DFT results

TaSiC2 (11-20) (R3m), 6.4 Å film by r2SCAN meta-GGA => IP 4.3 eV
Si3Ge2Sn (11-20) (P3m1), 8.1 Å film, hydrogen-capped by DFT-LDA => IP 4.5 eV